Computed values

Mg2Pd3Sb in P-3m1 by r2SCAN+D3(BJ) => formation energy per atom -0.68 eV per atom
SnReS4 in Pmma, two-dimensional (2D) nanosheet, number of layers: 2 by rev-vdW-DF2 => work function φ 3.55 eV
Sc2In3GaN6 in P3m1 by HSE06 => calculated widest DOS gap near the Fermi level EF 2.537 eV, calculated energy separation between the highest filled and lowest empty states 2.537 eV
Sc3CoIn2 in P4/mmm by PBEsol => total magnetic moment per atom 0.03 μB/atom
delta′-NbN in P63/mmc, aluminum substituting for niobium, substitution level 1/18 by r2SCAN => ΔE_sub 2.08 eV
Hg5ZnS3Se3 in P3m1, antimony substituting for sulfur (site 3 of 3), substitution level 1/9 by HSE06 => ΔE_sub 2.02 eV
In2Al5AsSb6 in Imm2, neutral interstitial oxygen, 28-atom host supercell by DD-r2SCANH => calculated widest DOS gap near the Fermi level EF 1.332 eV, calculated energy separation between the highest filled and lowest empty states 1.332 eV
SrSi2 in R-3m, neutral interstitial hydrogen, 24-atom host supercell by r2SCAN => near-Fermi-level density of states (DOS, window half-width ≈ 0.4 eV) 0.204 states/eV per atom
Nb2Co2GaSb in I-42d by MACE-MPA-0 (machine-learned potential) => formation energy per atom -0.30 eV per atom
Au2Al in Cmc21, neutral gold monovacancy (9-fold site), aluminum-rich, 36 atoms/cell by PBEsol => defect formation enthalpy ΔHf 0.42 eV
ZrPt4S5Se5 in Cm by optB88-vdW (remark: doubtful: it includes the strain energy of another functional's geometry) => formation energy per atom -0.66 eV per atom
BaMg4In8 in C2/m, neutral Mg vacancy, 26-atom cell by PBEsol => near-Fermi-level density of states (DOS, window half-width ≈ 0.4 eV) 0.437 states/eV per atom
W5Sn in Cmmm by TM => near-Fermi-level density of states (DOS, window half-width ≈ 0.4 eV) 0.701 states/eV per atom
Ba3Hf2InO9 in P-3m1 by r2SCAN => lattice parameter along the a axis 5.940 Å, cell parameter along the c axis 7.292 Å
Be2AlGaSi2N6 in P1 by PBEsol => total (electronic + ionic) dielectric constant 9.4
CoIn6Bi2 in P-62m by PBEsol => formation energy per atom 0.05 eV per atom
Cu11Sb3 in Pm, cobalt substituting for copper (site 6 of 6), substitution level 1/22 by r2SCAN => lattice parameter along the a axis 4.816 Å, b-axis lattice constant 4.250 Å, cell parameter along the c axis 9.864 Å, doped-site bond distance d_avg, averaged over the 12 nearest neighbours 2.671 Å, per-atom volume change ΔV/V0 -0.062 %
MgRh4Al3 in P4/mmm, neutral rhodium on the aluminum site (site 2 of 3), 32-atom host supercell by r2SCAN => near-Fermi-level density of states (DOS, window half-width ≈ 0.4 eV) 0.319 states/eV per atom
VW in Cmmm, (100) face, d_slab = 10.7 Å by r2SCAN+D3(BJ)-ATM => near-Fermi-level density of states (DOS, window half-width ≈ 0.2 eV) 0.858 states/eV per atom, spin polarisation near the Fermi level 27.11 %, maximum local spin moment 1.877 μ_B
BeZn3Se4 in P-43m, sulfur substituting for selenium, substitution level 1/16 by HSE06 => calculated widest DOS gap near the Fermi level EF 2.959 eV, calculated energy separation between the highest filled and lowest empty states 2.959 eV
SrMnTeO6 in P312, neutral strontium self-interstitial, 27-atom host supercell by r2SCAN => net magnetic moment of the simulation cell (spin only) 11 μ_B, maximum local spin moment 3.393 μ_B
Cu3NiTe4 in P-43m, bismuth substituting for tellurium, substitution level 1/16 by PET-OMat-S (machine-learned potential) => ΔE_sub 0.77 eV
Mo2SSe2Te, bromine substituting for sulfur in a sheet, with 25% bromine by mTASK (remark: doubtful) => ionization potential (IP) 3.56 eV
MgLaSn in P4/nmm, neutral magnesium on the tin site, vs. pure elements, 24 atoms/cell by HSE06 (remark: doubtful: it includes the strain energy of another functional's geometry) => defect formation enthalpy ΔHf 2.12 eV
VW3CN3 in P3m1, neutral W vacancy (site 1 of 3), 32-atom cell, from the pure elements by r2SCAN+SOC => defect formation enthalpy ΔHf 2.06 eV
Ti2InN MAX phase by PBEsol => near-Fermi-level density of states (DOS, window half-width ≈ 0.2 eV) 0.557 states/eV per atom
Ba2SrWO6 in C2/m by HSE06 => formation energy per atom -2.78 eV per atom
SnGe4Se2Te3 in R3m, (11-20) face, d_slab = 8.3 Å by r2SCAN => surface energy per unit area 0.22 J m⁻²
Sb2S3 in P21/m, sheet, 3 layers by r2SCAN+rVV10 => hole conductivity effective mass (directional harmonic mean) 0.206 mₑ
YC in C2/m, neutral yttrium monovacancy (5-fold site), 24-atom host supercell by vdW-DF3-opt2 => near-Fermi-level density of states (DOS, window half-width ≈ 0.4 eV) 0.543 states/eV per atom
RhNi4 in I4/mmm by HSE12s (remark: doubtful: the run may have ended in a false, metastable or unconverged electronic or spin state) => total magnetic moment per atom 0.94 μB/atom
MgSc5Cu4Ni2 in Cm by r2SCAN+rVV10 (remark: doubtful: it includes the strain energy of another functional's geometry) => energy of mixing ΔE_mix (reference states: MgSc5Cu6 and MgSc5Ni6, both in space group Immm) 2.022 meV/atom